r2SCAN-D4//PBE0-D3(BJ) gives the gas-phase reaction TiCp(NMe2)3 + H2 → TiH(NMe2)3 + CpH (remark: not checked against measurements) a ΔH‡ (298 K), one step, relative to separated reactants of 177.5 kJ mol⁻¹.

harmonic transition-state theory on RPBE//rev-vdW-DF2 gives the reaction SiH3N(CH3)2* → SiH2N(CH3)2* + H* on Ni-terminated δ-Ni2Si(100) (axes b < a < c) precovered with 1.3 iPr-amd per nm² (1.57 nm² cell, iPr-amd: N,N'-diisopropylacetamidinate) (remark: the layer rearranges into a higher form than its reference, and a lower one may exist; may be too fast, as any rise to the separated fragments isn't counted) a log10 of the unblocked reaction probability per gas-surface encounter at 300 °C (no blocking by the layer) of -5.2.